a free-standing (111) film of 5 cation layers cut from polar orthorhombic (Pca21) HfO2, polar axis c, with 1 × (O²⁻ added on the positive face and O²⁻ taken off on the negative face) per 45 Å² cell; r2SCAN+rVV10 (remark: not checked against measurements; the k-mesh can miss a band edge); electron affinity of the positive polar surface 2.30 eV
Si₃H₈(a) → SiH₃SiHSiH₃(a) + H(a) on Si-terminated NbSi₂(101̄2) predosed to a coverage of 16.3 F atoms/nm², supercell area of 1.53 nm²; harmonic transition-state theory on optB88-vdW//rev-vdW-DF2 (remark: the same calculation in rev-vdW-DF2 missed its lab check on clean surfaces' barriers; the layer has a lower arrangement that the search missed; the surface itself rearranges; counts from the reactant's rearranged layer; may include a further rebuilding of the surface); log₁₀ of the reaction probability per gas-surface collision at 300 °C, without blocking by the layer -8.5
unpassivated MgO(100) surface, ligand transfer O* + PF5 → O-PF4* + F*, which hands F to a top Mg atom (originally bonded to 5 O), 1.41 nm² supercell; HSE06-D3(BJ)//r2SCAN+rVV10 (remark: not checked against measurements; a higher saddle may lie on the way; a lower path may exist; the saddle covers only part of the step; the saddle may be that of another motion); E_a from the adsorbed state 2.52 eV; E_TS − E_separated reactants -0.42 eV
amorphous Ga-Zn oxide (Ga:Zn = 1:5), Zn atom (bonded to 4 O; 3.96 Å from the defect) at an O vacancy with one H 2.5 Å away (charge -1; as H on metal; the missing O was bonded to 1 Ga and 3 Zn; the metals nearest to the vacant site are Ga at 1.6 Å, Zn at 1.6 Å, Zn at 1.7 Å, Zn at 2.5 Å and Ga at 3.2 Å); r2SCAN meta-GGA (remark: such values missed their lab check; a learned potential made the glass; metals trap two of the electrons, and in HSE06 such forms are almost never as stable as charge +1); ⁶⁷Zn quadrupole coupling constant (C_Q) -13.2 MHz; electric-field-gradient (EFG) asymmetry η 0.41
glassy GeSe₂, reaction Ge-Se + H2S → Ge-SH + H-Se of one molecule with one Ge-Se bond, one bond chosen as representative, 2.39 Å long, coordination 4 Se at the attacked Ge and 2 Ge at the leaving Se, angle at that Se 80°; rev-vdW-DF2 on r2SCAN+rVV10 geometries (remark: barely checked against measurements; a learned potential made the glass; probably about 0.2 eV too low, to judge by coupled cluster on molecules); transition-state energy relative to the gas-phase molecule and pristine glass 1.01 eV; E_TS − E(lowest state of the molecule beside the bond) 0.71 eV
SiH₃F* → SiH₃* + F* on Si-terminated ZrSi₂(021) (c < a < b); RPBE//rev-vdW-DF2 (remark: DFT didn't follow the whole path); E_a from the adsorbed reactant 0.71 eV; transition-state level on the energy profile, with the gas-phase reactant as zero 0.72 eV
Ir(111), with a quarter layer of O in fcc hollows (2×2), band of the bend of CH bonded to two C and Ru (mixed with the C-C stretch of CH bonded to two C and Ru; the 4th highest in wavenumber of 6 such; 6 modes per cell) at the reacting site after the step Ru(EtCp)2 → C14H17Ru* + H* (Ru(EtCp)2 dissociates at a C-H bond of an ethyl's CH3), 1.0 nm² surface cell; DFT (PBEsol) (remark: such values missed their lab check in r2SCAN+rVV10; the product may have lower forms); harmonic band position averaged over modes with intensities as weights 1013 cm-1
pristine (110) face of RuO₂, ordered monolayer of the phosphonic acid C18H39O3P (R-PO(OH)2 → RPO3H* + H*, R = octadecyl, H* on a surface anion), grafting density 5.1 molecules/nm², 2 per simulation cell; optB88-vdW on rev-vdW-DF2 geometries (remark: this kind of calculation missed its lab check; r2SCAN+rVV10's magnetism here may be an artefact; such changes were mostly too negative; noisy by about 0.05 eV; not every molecule is bonded to the surface; protons moved, so the layer isn't quite the equation's product; without spin, though the layer may be magnetic); work function difference (coated minus uncoated) -0.81 eV
ordered Hf₀.₅Zr₀.₅O₂ (Pc), Sc–H defect pair (Sc_{Hf}–Hᵢ), polar orthorhombic phase, Hf and Zr in alternate (001) planes, charge +1, spin 1/2, about C1 symmetry, nucleus: O with 1 Hf at 2.03 Å, 1 Sc at 2.11 Å and 1 Zr at 2.16 Å, 2.65 Å from the atom with the most spin; r2SCAN on HSE06 geometries (remark: the sign means little, as η is near 1); nuclear quadrupole coupling constant of ¹⁷O 0.95 MHz
reaction SiH3N(CH3)2* → N(CH3)2* + SiH3* on Ni-terminated δ-Ni2Si(100) (axes b < a < c) precovered with 5.7 Cl per nm², supercell area of 1.05 nm²; RPBE//rev-vdW-DF2 (remark: the layer rearranges into a higher form than its reference, and a lower one may exist; it may split as it lands); E_a from the adsorbed reactant 1.43 eV
antipolar o-ZrO₂ (Pbca) doped with 6.25 cat.% La and with Cl on 3.12% of the anion sites, fully relaxed Zr₃₀La₂O₆₂Cl₂ supercell, one special quasi-random structure; r2SCAN+rVV10; cell volume normalized per cation site 34.95 Å³
clean Cu(111) surface, surface Cu atom (bonded to 9 Cu, and to N of the adsorbate; 0.2 Å above the adsorbate-free surface's top heavy atom; one of 2 alike) beside the adsorbed product of the step Ta(NMe2)5 → Ta(NMe2)4* + NMe2*, adsorbed at a surface density of 1.14 × 10¹⁴ per cm²; r2SCAN+rVV10 (remark: the product may have lower forms); smallest bond length d(Cu–Cu) 2.51 Å; longest Cu-Cu bond distance 2.65 Å; Cu–N bond length to the adsorbate 2.03 Å
reaction O2* → 2 O* on Al/Cu-terminated θ-CuAl2(101); harmonic transition-state theory on rev-vdW-DF2 (remark: this method missed its lab check on barriers; it probably has a faster way to split); base-10 logarithm of the forward reaction rate constant in s⁻¹ at 200 °C 12.8; base-10 logarithm of the forward reaction rate constant in s⁻¹ at 300 °C 12.9; base-10 logarithm of the forward reaction rate constant in s⁻¹ at 400 °C 13.0; log10 k_b (s⁻¹ per site, unit coverages) at 300 °C -31.3; log10 of the reaction probability per incident gas molecule at 300 °C 0.0
silver impurity diffusion along the Σ7 [1̄11](321) STGB of FCC rhodium; r2SCAN meta-GGA (remark: this method missed its lab check); total activation energy for diffusion along [1̄11] 1.75 eV; total activation energy for diffusion along [14̄5] 2.05 eV; minimum activation energy over directions, referenced to bulk diffusion -1.70 eV; Q_gb,min − Q_bulk + E_seg -2.00 eV
heavily Si-doped γ-InSe (R3m), [Si] = 3.4×10²⁰ cm⁻³ (2% of In sites), bulk layered crystal, periodic neutral dopants, site beside 3 Se and 1 In (lower half of its layer, along z), undoped r2SCAN+rVV10 lattice, site symmetry 3m, no SOC; LAK on r2SCAN+rVV10 geometries (remark: not checked against measurements; another form is close in energy, and other methods may prefer it; the sampled k-points may miss some valleys); Fermi level referenced to the CBM in the charged, jellium-compensated undoped cell with as many conduction electrons 0.607 eV
vanadium silicide (VSi₂) (P6₂22), C40-type, [101̄0] tensile loading, transverse and shear stresses relaxed; r2SCAN meta-GGA; true tensile stress σ at ε = 1% 3.64 GPa; true tensile stress σ at ε = 2.5% 8.48 GPa; true tensile stress σ at ε = 5% 15.1 GPa; true tensile stress σ at ε = 7.5% 20.1 GPa; true tensile stress σ at ε = 10% 23.6 GPa; true tensile stress σ at ε = 12.5% 25.9 GPa
Ge(111), with one H on each top Ge atom, etch step (*Ge)GeH(OH)2 + HCl(g) → *GeH + GeHCl(OH)2(g) (HCl breaking the last Ge-Ge back bond), 1.25 nm² cell; transition-state theory on rev-vdW-DF2//r2SCAN+rVV10 (remark: r2SCAN+rVV10 missed its lab check on barriers); log10(r/s⁻¹) for barrier crossing per vacant site from the gas at 1 Torr and 25 °C -14.4; log10(r/s⁻¹) for barrier crossing per vacant site from the gas at 1 Torr and 250 °C -7.3; log10(r/s⁻¹) for barrier crossing per vacant site from the gas at 1 Torr and 600 °C -3.4; log base 10 of the per-second reaction rate constant of the adsorbed species at 25 °C -10.3; log base 10 of the per-second reaction rate constant of the adsorbed species at 250 °C -0.7; log base 10 of the per-second reaction rate constant of the adsorbed species at 600 °C 4.4
θ-Al₂O₃ (C2/m), Hf–Mg defect pair (Hf_{Al}–Mg_{Al}), charge -1, spin 1/2, on the Al site with 6 O at a mean 1.93 Å and the Al site with 6 O at a mean 1.93 Å, about C1 symmetry, nucleus: Al with 6 O at 1.80 to 1.98 Å, 3.06 Å from the atom with the most spin; r2SCAN on HSE06 geometries; e²qQ/h of ²⁷Al -4.52 MHz; ∫(ρ↑ − ρ↓) dV over the atom's Voronoi cell 0.011 electrons
ligand-exchange pathway from SnCl₂ + SiF₄ to SnClF + SiClF₃ in the gas phase; transition-state theory with Eckart tunneling on r2SCAN-D4//ωB97X-D3(BJ) (remark: not checked against measurements); log10 of the bimolecular rate constant in cm³/(molecule·s) at 100 °C (high-pressure limit) -22.3; log10 of the bimolecular rate constant in cm³/(molecule·s) at 200 °C (high-pressure limit) -20.5; log10 of the bimolecular rate constant in cm³/(molecule·s) at 300 °C (high-pressure limit) -19.4; log10 of the bimolecular rate constant in cm³/(molecule·s) at 400 °C (high-pressure limit) -18.6
titanium aluminum nitride (Ti₂AlN) (P6₃/mmc), Ge diffusion via vacancies, replacing aluminum, with an aluminum-site vacancy as its partner; RPBE on r2SCAN geometries (remark: not checked against measurements); impurity–vacancy binding energy (positive if attractive) 0.20 eV
a free-standing (101) film of 6 cation layers cut from rutile (P42/mnm) GeO2, 2×1 cell, with 6 H2O taken up on each face per 46 Å² cell; LDA on r2SCAN+rVV10 geometries (remark: the same calculation in r2SCAN+rVV10 missed its lab check); surface formation energy (mean of both faces, relative to the crystal and free H2O at 0 K) -1.6 J/m²; ΔE_ads per H₂O vs. the bare slab (exothermic if negative) -1.721 eV
a-InZnO (In:Zn = 2:1), O atom (bonded to 3 In and 1 Zn; 3.57 Å from the defect) (the higher in coupling of 2 such) at an O vacancy (charge +2; the missing O was bonded to 3 In; nearest metals In at 2.0 Å, In at 2.5 Å, In at 3.4 Å, In at 3.5 Å and In at 3.7 Å); HSE06 on r2SCAN geometries (remark: such values missed their lab check; a learned potential made the glass); ¹⁷O QCC (C_Q) 3.67 MHz
SiCl₃I* → SiCl₃* + I* on Si/Ti-terminated Ti₅Si₃(0001); harmonic transition-state theory on RPBE//rev-vdW-DF2 (remark: the program warned about an electronic state; it probably has a faster way to split); base-10 logarithm of the forward reaction rate constant in s⁻¹ at 200 °C 9.5; base-10 logarithm of the forward reaction rate constant in s⁻¹ at 300 °C 10.1; base-10 logarithm of the forward reaction rate constant in s⁻¹ at 400 °C 10.4; log10 k_b (s⁻¹ per site, unit coverages) at 300 °C -9.3; log10 of the reaction probability per incident gas molecule at 300 °C 0.0
(001)-oriented SrTiO₃/CaTiO₃ perovskite superlattice, period of 1 + 3 cation planes, relaxed to zero stress; HSE06 on r2SCAN+rVV10 geometries (remark: not checked against measurements); total energy minus the combined energy of 0.25 SrTiO₃ and 0.75 CaTiO₃, each in the perovskite structure 37.2 meV per formula unit
first-order saddle point of the gas-phase silylation reaction Sb(N(CH₃)₂)3 + SiH₄ -> Sb(N(CH₃)₂)2(SiH₃) + HN(CH₃)₂, singlet PES; ωB97X-D3(BJ); modulus of the imaginary frequency ω‡ 979 cm-1; sum of Hirshfeld atomic charges Σq over the fragment from reactant 1 0.35 e
unterminated 4H-SiC(112̄0) surface, Si atom (in ClH2Si; bonded to 2 H and Cl, and to C of the surface) of reacted SiH2Cl2 (split into ClH2Si (on C and Si) and Cl (on Si)), adsorbed at a surface density of 0.93 × 10¹⁴ per cm²; HSE06 ΔSCF on r2SCAN+rVV10 geometries (remark: not checked against measurements; other products may be lower); Si 2p3/2 core-level shift (CLS) referenced to Si with 2 H and 2 Cl neighbors in the free SiH₂Cl₂ molecule -1.57 eV
Ca/Ge co-substituted wurtzite GaN with cation-site fractions of 12.5% Ca and 12.5% Ge, fully relaxed Ga₃₆Ca₆Ge₆N₄₈ supercell, one special quasi-random structure; DFT-LDA (remark: not checked against measurements); a-axis lattice parameter 3.220 Å; cell parameter c 5.202 Å
ordered Mg₀.₇₅Cd₀.₂₅Te (P4̄3m), Mo dopant on a Mg site (Mo_{Mg}), alloy with an ordered atomic arrangement; r2SCAN+rVV10 (remark: the spin is unsure); number of unpaired electrons (q = +2) 2; number of unpaired electrons (q = +1) 3; number of unpaired electrons (q = -1) 5; on-site magnetic moment of Mo in the +2 charge state, integrated over the PAW sphere 1.78 μB; on-site magnetic moment of Mo in the +1 charge state, integrated over the PAW sphere 2.54 μB; on-site magnetic moment of Mo in the -1 charge state, integrated over the PAW sphere 3.70 μB
H-covered Si(110) (one H on each first-layer Si) after incorporating 2.4 HCl units per nm² of surface, recoil ejection of SiHCl2 from the surface, kick along the outward normal to the group SiHCl2 as a whole, which has 1 Si-Si bond to the surface and whose Si lies 1.19 Å below the highest atom, 1.25 nm² cell at 0 K, one trajectory after a recoil of 6.352 eV, the departing fragment being the kicked atoms with any ligands that hung on them, less any that have broken away; r2SCAN molecular dynamics; Δz of the departing fragment at 145.99 fs 3.53 Å; Δz of the departing fragment at 187.79 fs 4.00 Å
HCHO* → HCO* + H* on Mo(110) precovered with 2.7 CH₂CHCH₂/nm², supercell area of 1.12 nm²; harmonic transition-state theory on optB88-vdW//rev-vdW-DF2 (remark: the same calculation in rev-vdW-DF2 missed its lab check on clean surfaces' barriers); base-10 logarithm of the forward reaction rate constant in s⁻¹ at 200 °C 8.8; base-10 logarithm of the forward reaction rate constant in s⁻¹ at 300 °C 9.6; base-10 logarithm of the forward reaction rate constant in s⁻¹ at 400 °C 10.1; log10 k_b (s⁻¹ per site, unit coverages) at 300 °C 3.4
Ni substituting for Mo at the coincidence interface of tetragonal MoSi2(110) with Ti-terminated TiN(111), one solute atom per 0.71 nm², matched at 4:9 surface cells, rotated by 0.1°, TiN strained by 0.9% and 0.6%; RPBE (remark: the same calculation in r2SCAN missed its lab check; an idealized interface, with no sites tried inside the TiN; the conductor would break within itself first); change in ideal work of separation per segregant atom, Rice-Wang thermodynamic model, segregant on the MoSi₂ fracture surface (negative if embrittling) -0.52 eV
zirconium carbide (ZrC) (Fm3̄m), Ge diffusion via vacancies, C-site species + V_C pair, chemical-potential range cut off by elemental precipitation or spontaneous vacancies, stability against other compounds not imposed; RPBE on r2SCAN geometries (remark: the same calculation in r2SCAN missed its lab check; diffusion in real samples may be far faster); diffusion activation energy at the equilibrium vacancy concentration under Zr-rich conditions 2.62 eV; diffusion activation energy at the equilibrium vacancy concentration under C-rich conditions 3.50 eV